First-principles data

Ru5MoNb6 (space group Immm, #71) by r2SCAN meta-GGA → minimum Nb–Ru interatomic distance 2.69 Å, minimum Nb–Mo interatomic distance 2.71 Å
Ga2Co3Nb (space group P4/mmm, #123) by r2SCAN meta-GGA → niobium 4d density of states at the Fermi energy per eV per niobium atom 0.68, cobalt 3d density of states at the Fermi energy per eV per cobalt atom 0.44, gallium 4s density of states at the Fermi energy per eV per gallium atom 0.014, gallium 4p density of states at the Fermi energy per eV per gallium atom 0.11
BaCaSn3 (space group Cmcm) by r2SCAN meta-GGA → N(E_F) including spin-orbit coupling 0.32 per eV per atom
MnCu4Au5 (space group P4/mmm) by r2SCAN meta-GGA → minimum Cu–Au interatomic distance 2.67 Å, minimum Mn–Au interatomic distance 2.75 Å